Crystal & Symmetry & Functional & Average DOS within approximately ±0.4 eV of the Fermi level [states/eV per atom] \\
\hline
TiAg5 & P4/mmm, No. 123 & HSE06 & 0.523 \\